Simulation summary

Mn2Zn5Ga (Pbam), neutral V(Zn) (site 3 of 3), relative to the pure elements, supercell of 32 atoms by HSE (remark: doubtful: it includes the strain energy of another functional's geometry) => defect formation energy 0.76 eV